DFT results

With r2SCAN+rVV10, we obtain for tetragonal HgF (mercury fluoride) in I4/mmm a m_e* of 0.37 m_0.
With DFT-PBEsol, we obtain for monoclinic FeSbSe in P2_1/c (-1.2% biaxial strain in the (001) plane) a hole effective mass m_h* harmonically averaged over directions of 0.732 m_0, a strain-induced change in total energy of 5.206 meV per atom and a mean in-plane stress (negative in compression) of -3.986 GPa.
With PET-MAD-S 1.6 (machine-learned potential), we obtain for NaCl-type ZnPo an E_form of -0.10 eV/atom.
Calculations on orthorhombic Sc2ZnCoGa4 intermetallic in Amm2 with DFT-r2SCAN yield an E_form of -0.51 eV/atom.